Computed values

We ran LAK on r2SCAN geometries on a Ga atom (bonded to 4 O; 2.81 Å from the defect) at an O vacancy holding one H (charge -1; as H on metal; the missing O was bonded to 2 Ga and 1 Zn; nearest metals Ga at 1.6 Å, Zn at 1.6 Å, Ga at 1.9 Å, Zn at 3.6 Å and Ga at 3.8 Å) in amorphous InGaZnO4 (remark: such values missed their lab check; a learned potential made the glass; metals trap two of the electrons, and in HSE06 such forms are almost never as stable as charge +1; includes a lasting rearrangement of the glass) and found that its quadrupole coupling C_Q of ⁷¹Ga is -9.4 MHz.